GGA-PBEsol gives Mg3CdHf4Ni6 in Pm (remark: doubtful: the average over energy may be far from the value at the Fermi level itself, and can even change the other way) a DOS within ~0.4 eV of EF of 0.686 states/eV per atom.

LDA predicts that GeSSe in P4/mbm has a DOS within ~0.4 eV of EF of 0.135 states/eV per atom.

r²SCAN predicts that HgIn4Te3 in Fmmm has a DOS within ~0.4 eV of EF of 0.515 states/eV per atom.

WC gives Ag5Ni3 in Cmmm (spins ferromagnetic) a DOS within ~0.4 eV of EF of 1.226 states/eV per atom and a largest atomic spin magnetic moment of 0.270 Bohr magnetons.

LDA gives CsSe2V in C2/c (spins alternating (110) planes) a DOS within ~0.4 eV of EF of 0.595 states/eV per atom and a largest atomic spin magnetic moment of 0.525 Bohr magnetons.

r2SCAN+D3(BJ)-ATM predicts that HfSe2Te6TiV2 in P1 (on the lattice of HfTiZr2Se2Te6) has a DOS within ~0.4 eV of EF of 0.504 states/eV per atom, a DOS spin polarization near EF of 55.71 % and a largest atomic spin magnetic moment of 1.732 Bohr magnetons.

r²SCAN predicts that CrIn2Ni12V in I4/mmm has a DOS within ~0.4 eV of EF of 0.886 states/eV per atom, a DOS spin polarization near EF of 30.05 % and a largest atomic spin magnetic moment of 2.484 Bohr magnetons.

r²SCAN predicts that Ga2GeMn5 in I-4m2 (remark: not the ground state) has a DOS within ~0.4 eV of EF of 0.684 states/eV per atom and a largest atomic spin magnetic moment of 3.862 Bohr magnetons.